First-principles data

At the HSE06 hybrid DFT level, a Pt3Ni5(110) slab (No. 123) (film 5.6 angstroms in thickness) (remark: doubtful) shows a work function of 4.7 eV.

According to r²SCAN-L, Zr_Ta in TaW4Mo (No. 11) (1 of 4 replaced) (remark: doubtful: it includes the strain energy of another functional's geometry) has a substitution energy of 0.6 eV.

At the r2SCAN meta-GGA level, Pb5SSe2Te2 (No. 12) shows a lattice constant a of 7.686 Å, a lattice constant b of 4.443 Å and a lattice constant c of 18.29 Å.

At the PET-MAD-S 1.6 (machine-learned potential) level, LaPdAuIn (R3m) shows a lowest optical phonon at the zone centre (negative if imaginary) of 57.30 cm⁻¹.